First-principles data

bare (0001) β-Si3N4, surface Si atom (bonded to 3 N, and to C of the adsorbate; 0.3 Å below the adsorbate-free surface's top heavy atom; one of 2 alike) beside intact adsorbed pyridine, coverage 0.67 per nm² by r²SCAN ΔSCF on r²SCAN+rVV10 geometries (remark: its lab check passed, but had no case like this; the surface is metastable, as it has a lower form) => Si 2p3/2 XPS peak position on a binding-energy scale zeroed at the adsorbate-free surface's vacuum level and calibrated with one measured line 106.83 eV, Si 2p3/2 BE shift from the substrate signal 0.02 eV, Si 2p3/2 initial-state shift vs. the substrate line 0.04 eV, Si 2p3/2 XPS shift due to final-state effects, measured from the substrate's own peak -0.02 eV
CH3-terminated amorphous SiO2 (4.1 Si-CH3 nm⁻²), surface Si atom (bonded to 2 O and C, and to O of the adsorbate; 1.8 Å below the adsorbate-free surface's top heavy atom) beside reacted acetic acid (turned into C3H7O2 (with CH3 from the slab, on Si)), coverage 0.69 per nm² by HSE06 ΔSCF on r²SCAN+rVV10 geometries (remark: its lab check passed, but had no case like this; one small patch, and a learned potential made the glass; other products may be lower) => Si 2p3/2 XPS peak position on a binding-energy scale zeroed at the adsorbate-free surface's vacuum level and calibrated with one measured line 107.10 eV, Si 2p3/2 BE shift from the substrate signal -1.01 eV
clean Si-Co-Si trilayer-terminated CoSi2(111), surface Si atom (bonded to 3 Co and 3 Si, and to F of the adsorbate; 0.1 Å below the adsorbate-free surface's top heavy atom) beside adsorbed atomic F, coverage 0.91 per nm² by r²SCAN ΔSCF on r²SCAN+rVV10 geometries (remark: its lab check passed, but had no case like this) => Si 2p3/2 binding energy (referenced to the Fermi level, calibrated to one measured line) 99.74 eV, Si 2p3/2 BE shift from the substrate signal 0.35 eV, Si 2p3/2 initial-state shift vs. the substrate line 0.22 eV, Si 2p3/2 XPS shift due to final-state effects, measured from the substrate's own peak 0.13 eV
Si(100)-(2×1), with one H on each dimer atom, surface Si atom (bonded to H and 2 Si, and to S of the adsorbate; 0.1 Å above the adsorbate-free surface's top heavy atom) beside reacted COS (inserted into a surface Si-Si bond), coverage 0.85 per nm² by r²SCAN ΔSCF on r²SCAN+rVV10 geometries (remark: its lab check passed, but had no case like this; other products may be lower) => Si 2p3/2 XPS peak position on a binding-energy scale zeroed at the adsorbate-free surface's vacuum level and calibrated with one measured line 104.65 eV, Si 2p3/2 BE shift from the substrate signal 0.80 eV, Si 2p3/2 initial-state shift vs. the substrate line 0.38 eV, Si 2p3/2 XPS shift due to final-state effects, measured from the substrate's own peak 0.42 eV
bare (010) surface of NiSi (space group Pnma, b < a and b < c), surface Si atom (bonded to 3 Ni, and to 2 O of the adsorbate; 0.3 Å above the adsorbate-free surface's top heavy atom) beside reacted O3 (split into O (on Si) and 2 × O (on Ni and Si)), coverage 0.89 per nm² by RPBE ΔSCF on r²SCAN+rVV10 geometries (remark: its lab check passed, but had no case like this; the thin slab distorts; the surface is metastable, as it has a lower form; other products may be lower) => Si 2p3/2 binding energy (referenced to the Fermi level, calibrated to one measured line) 100.77 eV, Si 2p3/2 BE shift from the substrate signal 1.09 eV
surface-hydroxylated m-HfO2(001) (7.6 OH_br/nm²), Si atom (in C3H9Si; bonded to 3 C, and to O of the surface) of the adsorbed product of the step O-H* + SiMe3(NMe2) → O-SiMe3* + HNMe2, coverage 0.95 per nm² by r²SCAN ΔSCF on r²SCAN+rVV10 geometries (remark: its lab check passed, but had no case like this; the product may have lower forms) => Si 2p3/2 XPS peak position on a binding-energy scale zeroed at the adsorbate-free surface's vacuum level and calibrated with one measured line 105.59 eV
bare Ru(0001), Si atom (in SiH; bonded to H, and to 3 Ru of the surface) of the adsorbed product of the step SiH3* → SiH2* + H* (earlier: SiH4 dissociates at its bond to H), coverage 0.99 per nm² by r²SCAN ΔSCF on r²SCAN+rVV10 geometries (remark: its lab check passed, but had no case like this; the product may have lower forms) => Si 2p3/2 binding energy (referenced to the Fermi level, calibrated to one measured line) 98.82 eV
p(2×1)-O/Mo(110) (0.5 ML, threefold hollow), Si atom (in C3H9Si; bonded to 3 C, and to O of the surface) of reacted SiMe3Cl (split into C3H9Si (on O) and Cl (on Mo)), coverage 0.89 per nm² by PBEsol ΔSCF on r²SCAN+rVV10 geometries (remark: its lab check passed, but had no case like this; other products may be lower) => Si 2p3/2 binding energy (referenced to the Fermi level, calibrated to one measured line) 100.80 eV